Computed values

DFT-LDA predicts that ScZr4Mg (Cmmm) (remark: doubtful: it includes the strain energy of another functional's geometry) has a formation energy of 0.04 eV per atom.
DFT (PBEsol) gives SrMgTi$_{2}$O$_{6}$ (#225) a formation energy of -2.95 eV per atom.
DFT (PBEsol) gives Ta$_{3}$GeC (#63) a formation energy of -0.58 eV per atom.
HSE06 hybrid DFT gives RbVF$_{6}$ (#166) a formation energy of -2.96 eV per atom.
AM05 gives InGa2As3 (Pmm2) (remark: doubtful: it includes the strain energy of another functional's geometry) a formation energy of -0.29 eV per atom.
DFT (PBEsol) gives Cs$_{2}$AcLaSe$_{3}$S (#6) a formation energy of -1.81 eV per atom.
DFT-LDA gives PoTeCl$_{2}$ (#12) a formation energy of -0.50 eV per atom.
PET-OMAD-S (machine-learned potential) predicts that IrPt$_{2}$Al$_{2}$ (#164) has a formation energy of -0.76 eV per atom.
vdW-DF3-opt1 predicts that Pb$_{4}$MgS$_{3}$Se$_{2}$ (#107) has a formation energy of -0.75 eV per atom.
HSE06 hybrid DFT predicts that Fe$_{6}$IrRh$_{2}$Au$_{3}$ (#12) has a formation energy of -0.22 eV per atom.
HSE06 hybrid DFT predicts that Co$_{3}$ZnC (#221) (remark: doubtful) has a formation energy of -0.03 eV per atom.
r²SCAN+rVV10 predicts that Cd$_{3}$Zn$_{4}$S$_{7}$ (#160) has a formation energy of -0.92 eV per atom.
SG4 predicts that HfTiTaN$_{3}$ (#107) has a formation energy of -1.60 eV per atom.
HSE06 hybrid DFT predicts that TiCoBi (#216) has a formation energy of -0.23 eV per atom.
r2SCAN meta-GGA gives Rb$_{2}$K$_{2}$Na$_{4}$SeS$_{3}$ (#107) a formation energy of -1.29 eV per atom.
PET-MAD-S 1.6+D3(BJ) (machine-learned potential) gives Fr$_{4}$CuBr$_{3}$ (#65) (remark: doubtful: it relaxed to a cell whose proportions differ from the given one's by over 8%) a formation energy of -1.36 eV per atom.